Calculated properties

Task: estimate the MACE-MPA-0 (machine-learned potential) result for AgPd in Fd-3m, no. 227.
Answer: ΔE relative to the CuPt-type structure 2.13 meV/atom